Simulation summary

[HSE06 ΔSCF on r²SCAN geometries] amorphous InGaZnO4, O atom (neighbours Ga at 1.85 Å (which has 4 O), Zn at 2.05 Å (5 O), Zn at 2.12 Å (5 O), In at 2.19 Å (5 O); 3.77 Å from the defect) at interstitial H (charge -1; as H on metal; nearest metals Zn at 1.6 Å, In at 1.9 Å, Zn at 2.6 Å, Ga at 3.0 Å and In at 3.3 Å) (remark: not checked against measurements; a learned potential made the glass; usually not the lowest form at this charge; without the cell's charged background, about 0.2 eV higher per unit of positive charge): core-level O 1s binding-energy shift (relative to its element's mean in the defect-free film) = -0.05 eV
[HSE06 ΔSCF on r²SCAN geometries] α-quartz silica in P3221, #154, complex of a substitutional N impurity at the O site and H at an interstitial site (N_O–H_i), charge 0, atom: O with 2 Si at 1.62 Å, 2.3 Å from the defect (remark: such values missed their lab check): core-level O 1s binding-energy shift (relative to the perfect crystal) = 0.15 eV
[r²SCAN ΔSCF on r²SCAN+rVV10 geometries] adsorbate-free (111) surface of CoSi2 with Si/Co/Si as its top three atomic layers, O atom (bonded to Mo, and to Si and Co of the surface; one of 2 alike) of intact adsorbed MoO2Cl2, adsorbed at a surface density of 0.91 × 10¹⁴ per cm² (remark: not checked against measurements; partly dissociated, with a bond stretched by over 18%): core-level O 1s binding-energy shift (relative to O bonded to Mo in gaseous MoO2Cl2, after adding the adsorbate-free surface's work function) = -2.77 eV, initial-state part of the O 1s shift (relative to O bonded to Mo in gaseous MoO2Cl2, after adding the adsorbate-free surface's work function) = -0.16 eV, final-state (screening) part of the O 1s shift (relative to O bonded to Mo in gaseous MoO2Cl2, after adding the adsorbate-free surface's work function) = -2.61 eV
[r²SCAN ΔSCF on HSE06 geometries] amorphous HfO2 on amorphous InGa3Zn2O8, O atom (bonded to 2 Ga at 1.80 to 1.91 Å and 1 Zn at 1.95 Å; 2.7 Å from the defect's centre; 5.6 Å into the amorphous InGa3Zn2O8 from the interface) at an O vacancy with added N (charge 0; spin moment 1 μB; 6.4 Å into the amorphous InGa3Zn2O8 from the interface) in a stack (remark: atoms' shifts narrowly missed their lab check; one small model of the interface; the mean of any spin-split line): core-level O 1s binding-energy shift (relative to the same atom without the defect) = -0.04 eV
[PBEsol ΔSCF on r²SCAN geometries] alpha-aluminum oxide in R-3c, #167, complex of a substitutional C impurity at the Al site and an Al vacancy (C_Al–V_Al), charge -2, atom: O with 1 C at 1.29 Å and 2 Al at 1.97 to 2.01 Å, 1.3 Å from the defect (remark: such values missed their lab check): core-level O 1s binding-energy shift (relative to the perfect crystal) = 1.92 eV
[r²SCAN ΔSCF] amorphous In-Ga-Zn oxide (In:Ga:Zn = 1:3:2), O atom (neighbours Ga at 1.91 Å (which has 4 O), Ga at 1.95 Å (4 O), Zn at 2.01 Å (4 O), In at 2.29 Å (5 O); 2.62 Å from the defect) at an O vacancy (charge 0; the missing O was bonded to 2 In, 1 Ga and 1 Zn; nearest metals In at 1.4 Å, Ga at 1.6 Å, In at 2.5 Å, Zn at 2.6 Å and Ga at 3.7 Å) (remark: not checked against measurements; a learned potential made the glass): core-level O 1s binding-energy shift (relative to its element's mean in the defect-free film) = 0.90 eV
[r²SCAN ΔSCF] amorphous phase of In-Ga-Zn-O with 2:1:1 cation stoichiometry, O atom (neighbours Zn at 1.98 Å (which has 5 O), In at 2.02 Å (5 O), In at 2.15 Å (6 O); 3.02 Å from the defect) at an O vacancy (charge 0; the missing O was bonded to 2 In and 1 Ga; nearest metals Ga at 1.6 Å, In at 1.9 Å, In at 2.6 Å, Zn at 2.7 Å and Zn at 2.9 Å) (remark: not checked against measurements; a learned potential made the glass): core-level O 1s binding-energy shift (relative to its element's mean in the defect-free film) = -0.41 eV
[LAK ΔSCF on r²SCAN geometries] amorphous In-Ga-Zn oxide (In:Ga:Zn = 3:2:1), O atom (neighbours Ga at 2.00 Å (which has 6 O), Zn at 2.02 Å (4 O), In at 2.19 Å (5 O), In at 2.35 Å (5 O)), defect-free, quenched sample 2 (remark: not checked against measurements; a learned potential made the glass): core-level O 1s binding-energy shift (relative to its element's mean in the defect-free film) = -0.52 eV
[PBEsol ΔSCF on r²SCAN+rVV10 geometries] amorphous HfO2 surface at a coverage of 6.7 OH per nm², O atom (in ClMoO2; bonded to Mo, and to Hf of the surface) of the adsorbed product of the step O-H* + MoO2Cl2 → O-MoO2Cl* + HCl, adsorbed at a surface density of 0.84 × 10¹⁴ per cm² (remark: not checked against measurements; one small patch, and a learned potential made the glass; the product may have lower forms): core-level O 1s binding-energy shift (relative to O bonded to Mo in gaseous MoO2Cl2) = -3.36 eV
[HSE06 ΔSCF on r²SCAN geometries] bixbyite indium(III) oxide in Ia-3, #206, complex of a substitutional W impurity at the In site and an In vacancy (W_In–V_In), charge 0, on the In site with 6 O at 2.18 Å and the In site with 6 O at 2.13 to 2.23 Å, atom: O with 1 W at 1.81 Å and 2 In at 2.25 to 2.48 Å, 1.8 Å from the defect (remark: such values missed their lab check): core-level O 1s binding-energy shift (relative to the perfect crystal) = 0.98 eV
[HSE06 ΔSCF on r²SCAN geometries] amorphous indium-gallium oxide (3:1 In:Ga), O atom (neighbours In at 2.13 Å (which has 7 O), In at 2.14 Å (5 O), In at 2.16 Å (6 O), In at 2.32 Å (6 O)), pristine, quenched model 1 (remark: not checked against measurements; a learned potential made the glass): core-level O 1s binding-energy shift (relative to its element's mean in the defect-free film) = -0.27 eV
[HSE06 ΔSCF on r²SCAN+rVV10 geometries] H-terminated Si(111) (one H per top-layer Si atom), O atom (in Cl2HMoO2; bonded to Mo, and to 2 Si of the surface) of reacted MoO2Cl2 (split into Cl2MoO (on H and Si) and O (on Si)), adsorbed at a surface density of 0.87 × 10¹⁴ per cm² (remark: not checked against measurements; other products may be lower): core-level O 1s binding-energy shift (relative to O bonded to Mo in gaseous MoO2Cl2) = -1.94 eV
[HSE06 ΔSCF on r²SCAN+rVV10 geometries] bare r-SnO2(110) (rutile phase), O atom (in ClMoO2; bonded to Mo, and to Sn of the surface) of the adsorbed product of the step MoO2Cl2 → MoO2Cl* + Cl*, adsorbed at a surface density of 0.78 × 10¹⁴ per cm² (remark: not checked against measurements; the product may have lower forms; less sure, as electrons probably drifted into a level that the hole pulls down): core-level O 1s binding-energy shift (relative to O bonded to Mo in gaseous MoO2Cl2) = -1.13 eV
[PBEsol ΔSCF on r²SCAN geometries] anatase titanium dioxide, complex of a substitutional N impurity at the O site and a substitutional N impurity at the O site (N_O–N_O), charge +2, atom: O with 3 Ti at 1.87 to 1.96 Å, 2.8 Å from the defect (remark: such values missed their lab check): core-level O 1s binding-energy shift (relative to the perfect crystal) = 0.51 eV
[RPBE ΔSCF on r²SCAN+rVV10 geometries] pristine Co(0001), O atom (bonded to H and C, and to Co of the surface) of intact adsorbed MeOH, adsorbed at a surface density of 1.19 × 10¹⁴ per cm² (remark: not checked against measurements): core-level O 1s binding-energy shift (relative to O bonded to H and C in gaseous MeOH, after adding the adsorbate-free surface's work function) = -1.18 eV
[r²SCAN ΔSCF] TiN(001)/amorphous Al2O3/TiN(001), O atom (bonded to 3 Al at 1.76 to 1.92 Å; 4.1 Å into the amorphous Al2O3 from the electrode's outer plane) in a stack (remark: atoms' shifts narrowly missed their lab check; one small model of the interface; the stack has a lower, rebuilt form; the shift's zero is unsure by a few tenths of an eV): core-level O 1s binding-energy shift (relative to the mean line 3 to 5.5 Å from the metal in the amorphous Al2O3) = -0.48 eV